DFT results

r2SCAN+rVV10 shifted to the HSE06 gap predicts that triclinic CH3NH3C4H5O6 (space group P1) has a photon energy hν at the 1 per micron onset of direct absorption of 6.30 eV, a theoretical optical absorption onset relative to Eg of 0.19 eV, a photon energy hν at the 10 per micron onset of direct absorption of 6.31 eV, a direct-transition absorption coefficient α(589 nm) of 0.00 per μm and a limiting efficiency of a 0.5-micrometre-thick solar cell based on the direct absorption spectrum of 0.0 %.
r²SCAN predicts that hexagonal Y2MnGa3 (space group P63/mmc) has a saturation magnetization of 0.34 T and an electron spin polarisation at εF of 21 %.